First-principles data

gaseous Sc(NEtMe)2(OH), name: bis(ethylmethylamido)(hydroxo)scandium / ωB97X-D3(BJ) / shortest central atom–ligand distance d(Sc–N) 1.991 angstrom / longest Sc–N distance from the central atom to a ligand 2.007 angstrom / Sc–O distance 1.894 angstrom / angle N-Sc-N 118 ° / minimum bond angle θ(N–Sc–O) 116 ° / ∠(N–Sc–O)_max 126 °